First-principles data

crystal; system; theory; remark; result
GaP (F-43m) with Ge on 1.56% of the P sites (3.9×10²⁰ cm⁻³); periodic array of neutral dopants, at the undoped r2SCAN lattice, no spin-orbit coupling; r2SCAN; not checked against measurements; "Fermi level below the valence band edge 0.126 eV; Fermi level below the conduction band edge 1.854 eV"
single GaSe-type AlSe layer on a single HfSe2 layer in parallel orientation and AbC AbbA registry; sites lettered from the bottom, anions in capitals, strained to a common lattice; optB86b-vdW; not checked against measurements; "valence band maximum relative to the vacuum above -5.567 eV; conduction band minimum relative to the vacuum above -5.044 eV"